Compound & Space group & System & Theory & Remark & Result \\
\hline
Mo(110), with half a layer of O in threefold hollows (2×1) & - & surface Mo atom (bonded to 2 O and 10 Mo, and to S of the adsorbate; 1.1 Å below the adsorbate-free surface's top heavy atom) beside reacted BuSH (split into C4H9S (on Mo) and H (on Mo)), coverage 0.89 per nm² & r2SCAN+rVV10 & other products may be lower & shortest bond length Mo-O 2.06 Å; longest bond length Mo-O 2.08 Å; shortest bond length Mo-Mo 2.71 Å; longest bond length Mo-Mo 3.18 Å; bond length Mo-S (to the adsorbate) 2.47 Å \\
Ga-Zn-O in the amorphous phase (Ga:Zn at. ratio 1:1) & - & Zn atom (neighbours O at 1.93, 2.00 and 2.03 Å; H at 1.60 Å; nearest metal Ga at 2.90 Å; 1.6 Å from the defect) at interstitial H (charge -1; as H on metal; nearest metals Zn at 1.6 Å, Zn at 1.9 Å, Ga at 2.2 Å, Ga at 3.0 Å and Ga at 3.1 Å) & LAK ΔSCF on r2SCAN geometries & not checked against measurements; a learned potential made the glass; usually not the lowest form at this charge; without the cell's charged background, about 0.2 eV higher per unit of positive charge & core-level Zn 2p binding-energy shift (relative to its element's mean in the defect-free film) -0.06 eV \\
surface-bound AlHF on aluminum-terminated Al$_{3}$Ta(110) & - & - & rev-vdW-DF2 & - & shortest bond from adsorbate Al to surface Ta 2.68 Å; shortest bond from adsorbate Al to surface Al 2.80 Å; shortest bond from adsorbate F to surface Al 1.90 Å; Al-F bond length within the adsorbate 1.86 Å; Al-H bond length within the adsorbate 1.59 Å \\
layered hexagonal GaN doped with 16.7 cat% Y, held flat & - & clamped to the wurtzite phase's (0001) plane at -1% biaxial strain, one quasi-random Ga40Y8N48 cell & r2SCAN+rVV10 & not checked against measurements & energy relative to the wurtzite film 491.2 meV per formula unit \\
gas-phase reaction WCl2 → WCl + Cl & - & - & r2SCAN-D4//PBE0-D3(BJ) & a ground state's spin is unsure & bond dissociation enthalpy at 298 K 440.4 kJ/mol \\
gaseous ReO2 & - & name: rhenium dioxide & ωB97M-V//ωB97X-D3(BJ) & - & vertical ionization energy 9.93 eV \\
Cu$_{2}$SrGe$_{2}$ & #139 & r2SCAN structure & LAK & - & product ρλ of resistivity and mean free path (constant mean free path, along a) 14.7 ×10⁻¹⁶ Ω m²; product ρλ of resistivity and mean free path (constant mean free path, along c) 10.5 ×10⁻¹⁶ Ω m²; product ρλ of resistivity and mean free path (constant mean free path, from the conductivity's mean over directions) 13.0 ×10⁻¹⁶ Ω m² \\
antipolar o-HfO$_{2}$ (Pbca) with 3.12% Ca cation substitution compensated by 1.56% vacancies on the O sublattice & - & clamped to the polar phase's (001) plane at -2% biaxial strain, in its own lowest orientation, one quasi-random Hf31CaO63 cell & DFT-LDA & not checked against measurements & shortest edge of the pseudocubic cell 4.881 Å; middle edge of the pseudocubic cell 5.082 Å; longest edge of the pseudocubic cell 5.192 Å \\
hcp Ru (11$\bar{2}$4)[1$\bar{1}$00] symmetric tilt grain boundary containing N & - & one solute atom per 0.65 nm² & r2SCAN meta-GGA & only its sign was checked against measurements; the host has moments that may be an artifact & Rice-Wang change in the work of separation per solute atom (negative if embrittling) (solute left where the cleavage finds it) -0.93 eV; change in the work of separation per area (solute left where the cleavage finds it) -0.23 J/m² \\
butanal adsorbed on amorphous SiO2 with 2.1 OSiMe3 and 2.1 OH per nm² & - & coverage 0.69 per nm², reacted: C5H11O (with CH3 from the surface, on Si) & RPBE-D3//r2SCAN+rVV10 & not checked against measurements; one small patch, and a learned potential made the glass; the surface is metastable, as it has a lower form; other products may be lower & reactive adsorption energy from the gas (negative if exothermic) -1.57 eV \\
Si(100)-(2×1), with one OH and one H on each dimer, and every OH on the same side of the row & - & reaction O-H* + SiH2Cl2 → O-SiH2Cl* + HCl (first ligand exchange), 1.18 nm² cell & transition-state theory on RPBE//r2SCAN+rVV10 & r2SCAN+rVV10 missed its lab check on barriers & log10 of the rate of crossing the barrier in s⁻¹ (from the gas at 1 Torr, per free site, 100 °C) -13.0; log10 of the rate of crossing the barrier in s⁻¹ (from the gas at 1 Torr, per free site, 200 °C) -10.2; log10 of the rate of crossing the barrier in s⁻¹ (from the gas at 1 Torr, per free site, 300 °C) -8.4; log10 of the rate of crossing the barrier in s⁻¹ (from the gas at 1 Torr, per free site, 400 °C) -7.1 \\
gaseous BF3 & - & name: boron trifluoride & r2SCAN-D4//ωB97X-D3(BJ) & this method's mean absolute error is over its lab check's limit & vertical ionization energy 14.77 eV \\
reactant complex of the gas-phase ligand exchange Cu(acac)2 + SiH2Cl2 → Cu(acac)Cl + SiH2ClOC(CH3)(CHC(CH3)(O)) & - & doublet; acac: acetylacetonate & PW6B95-D3(BJ)//ωB97X-D3(BJ) & not checked against measurements & enthalpy at 298 K relative to the separated reactants -25.4 kJ/mol \\
Zn$_{3}$Ni$_{2}$Si & #227 & r2SCAN structure & LAK + Boltzmann transport with a constant mean free path & the same calculation in r2SCAN missed its lab check & apparent carrier density from the size of the mean Hall coefficient at 295 K 2.84 ×10²² cm⁻³; Hall mobility at 295 K per nm of mean free path 1.69 cm²/(V s) \\
the gas-phase dissociation MoMeF5 → MoMeF4 + F & - & - & CCSD(T)//ωB97X-D3(BJ) & not checked against measurements; some of this molecule's thresholds have a large triples correction & bond dissociation energy at 0 K 3.21 eV \\
gas-phase reaction Zr(OH)(OMe)3 → Zr(OH)(OMe)2 + OMe & - & - & a collision-limit estimate on r2SCAN-D4//PBE0-D3(BJ) & not checked against measurements & log10 of an upper bound on the high-pressure rate constant in s⁻¹ (200 °C) -30.0; log10 of an upper bound on the high-pressure rate constant in s⁻¹ (300 °C) -21.3; log10 of an upper bound on the high-pressure rate constant in s⁻¹ (400 °C) -15.2 \\
a-SiN:H ([H] = 20 at.%, cell composition Si$_{44}$N$_{62}$H$_{26}$) & - & reaction Si-H + H2O → Si-OH + H2 of one molecule with one Si-H bond, at one 1.47 Å bond picked as typical, with the attacked Si bonded to 1 H and 3 N, and the leaving H to 1 Si & r2SCAN on r2SCAN+rVV10 geometries & the same calculation in r2SCAN+rVV10 missed its lab check on reaction energies; the glass is a bond-switching model & reaction energy (from the free gas and the empty glass, with the by-product removed to the gas, negative if favourable) -1.03 eV \\
P63mc ZnO containing 2.6×10²¹ cm⁻³ of Ti_Zn substitutional defects (6.25% of Zn sites) & - & periodic array of neutral dopants, at the undoped r2SCAN lattice, no spin-orbit coupling & r2SCAN meta-GGA & not checked against measurements; one dopant per cell can't show mixed charge states & number of free electrons per dopant 1 \\
a-InGaZnO$_{4}$ cooled at a rate of 270 × 10¹² K/s & - & O atom (bonded to 1 In, 1 Ga and 2 Zn; 3.09 Å from the defect) at an O vacancy (charge +2; the missing O was bonded to 2 In and 1 Zn; nearest metals Zn at 2.0 Å, In at 2.5 Å, In at 2.6 Å, Zn at 2.8 Å and Zn at 3.0 Å) & r2SCAN meta-GGA & not checked against measurements; a learned potential made the glass; includes a lasting rearrangement of the glass; without the cell's charged background, about 0.2 eV higher per unit of positive charge; with the core hole its sign may differ & initial-state O 1s binding-energy shift (relative to its element's mean in the defect-free film) 0.29 eV; initial-state O 1s binding-energy shift (relative to the same atom without the defect) 0.13 eV \\
HfO$_{2}$:Si in the polar orthorhombic phase at 6.25% cation substitution, the dopants filling adjacent (010) cation planes in turn & - & stress-free, Hf30Si2O64 cell, uniform polarization reversal with oxygen crossing the cation planes, through Pbcm & DFT (PBEsol) & the same calculation in r2SCAN+rVV10 missed its lab check; real films switch at far lower fields & intrinsic coercive field from the path's steepest slope (forward) 29.1 MV/cm; intrinsic coercive field from the path's steepest slope (backward) 19.6 MV/cm \\
cubic Y2O3 & Ia-3 & vacancy of Y, charge 0, spin 1/2, on the Y site with 6 O at a mean 2.28 Å, about C2 symmetry, nucleus: Y with 6 O at 2.16 to 2.57 Å, 2.57 Å from the atom with the most spin, mean of 2 alike & HSE06 hybrid DFT & the isotropic part lacks core polarization & isotropic ⁸⁹Y hyperfine coupling a 1.13 MHz; axial ⁸⁹Y hyperfine coupling b (A∥ = a + 2b) -0.23 MHz \\
GaN (wurtzite), Zn content 25% and Hf content 25% of cation sites & - & stress-free, one quasi-random Ga24Zn12Hf12N48 cell, single domain & DFT (PBEsol) & not checked against measurements & piezoelectric constant e33 2.54 C/m²; piezoelectric constant e31 -0.50 C/m²; piezoelectric constant e15 -0.26 C/m²; piezoelectric constant e31,f of a clamped film -2.06 C/m² \\
aqueous reaction HF + [BF2(OH)(OSiH3)]⁻ → [BF3(OH)]⁻ + SiH3(OH) & - & undissociated molecules at 1 mol/L in pure water, no explicit solvent & ωB97M-V/C-PCM//B3LYP-D4 & ωB97M-V favors borates' fluorination far too much, to judge by measurements; continuum solvation is poor at so high a charge & Gibbs energy of reaction at 25 °C -43.8 kJ/mol \\
electron-induced breakup of a free V(O)H$_{3}$ molecule into structurally rearranged VH$_{3}$⁺, a neutral oxygen atom and 2 outgoing electrons & - & - & CCSD(T)//ωB97X-D3(BJ) & not checked against measurements; a large triples correction & thermochemical threshold energy at 0 K 13.56 eV \\
antipolar o-Hf$_{0.5}$Zr$_{0.5}$O$_{2}$ (Pbca) with 6.25% Y cation substitution compensated by 1.56% vacancies on the O sublattice & - & clamped to the polar phase's (001) plane at -1% biaxial strain, in its own lowest orientation, one quasi-random Hf15Zr15Y2O63 cell & HSE06 on r2SCAN+rVV10 geometries & not checked against measurements & energy relative to the polar Pca21 film -12.6 meV per formula unit \\
In_Ta in a-TaN & - & mean over sites & RPBE on r2SCAN geometries & not checked against measurements; a learned potential made the glass & substitution energy (against bulk In and bulk Ta) 3.21 eV \\
substitutional Br at a top-layer Al site of the Al-terminated RuAl(100) surface & - & - & rev-vdW-DF2 & metastable, as the impurity lies over 1 eV lower away from the site & height of Br above the clean surface's top atoms 0.37 Å; displacement of Br from the lattice site 0.37 Å; distance from Br to the nearest Ru 2.54 Å; Bader charge of Br -0.32 e; largest displacement of a host atom 0.14 Å \\
δ-ZnCl2(100) & - & reaction Zn* + 2 Cl* + NMe3(g) → Zn vacancy + ZnCl2(NMe3)(g) at a top Zn atom (originally bonded to 4 Cl), 1.82 nm² cell & HSE06-D3(BJ)//r2SCAN+rVV10 & not checked against measurements & overall reaction energy per atom removed 1.54 eV \\
process SnH$_{2}$(CO)(g) + e⁻ → SnH(CO)(g) + H⁺(g) + 2e⁻ & - & - & ωB97M-V//ωB97X-D3(BJ) & not checked against measurements & thermochemical threshold energy at 0 K 16.04 eV \\
β-ZrF4(-111) & - & reaction Zr(PMe3)2* + 4 F* → Zr vacancy + ZrF4(PMe3)2(g) at a top Zr atom (originally bonded to 6 F), 1.80 nm² cell & HSE06-D3(BJ)//r2SCAN+rVV10 & not checked against measurements; a state may be metastable & desorption energy of the etch product 2.71 eV \\
amorphous Si$_{3}$N$_{4}$ surface with 4.3 NH$_{2}$ and 4.3 NH groups per nm² & - & N atom (bonded to 2 H and N, and to Si of the surface; donating an H bond to N) of intact adsorbed N2H4, coverage 0.86 per nm² & r2SCAN+rVV10 & one small patch, and a learned potential made the glass; the surface is metastable, as it has a lower form & shortest bond length N-H 1.01 Å; longest bond length N-H 1.03 Å; bond length N-N 1.44 Å; bond length N-Si (to the surface) 2.05 Å; hydrogen-bond length from H to its acceptor (donated to N) 1.99 Å; height above the adsorbate-free surface's top heavy atom -0.1 Å \\
amorphous oxide with a metal composition of In:Ga:Zn = 4:1:1 & - & Zn atom (neighbours O at 1.93, 1.98, 2.01 and 2.08 Å; H at 1.70 Å; nearest metal In at 2.92 Å; 1.7 Å from the defect) at interstitial H (charge 0; as H on metal; nearest metals Zn at 1.7 Å, In at 2.5 Å, In at 2.7 Å, Zn at 2.9 Å and In at 3.1 Å) & r2SCAN meta-GGA & a learned potential made the glass; the structure isn't a minimum in HSE06; the isotropic part lacks core polarization; this form is never the stable one in HSE06 & isotropic ⁶⁷Zn hyperfine coupling -56.8 MHz; principal ⁶⁷Zn hyperfine value (smallest in size) -41.5 MHz; principal ⁶⁷Zn hyperfine value (middle in size) -55.7 MHz; principal ⁶⁷Zn hyperfine value (largest in size) -73.1 MHz \\